compound	symmetry	case	method	substitution energy E_sub [eV]
Nb2Pt9Au	P4/mmm	Ti substituting for Nb, 1 in 8	r²SCAN	-0.9
Zr6C2NSe3	C2/m	Cl substituting for Se (site 1 of 2), 1 in 9	HSE06	0.6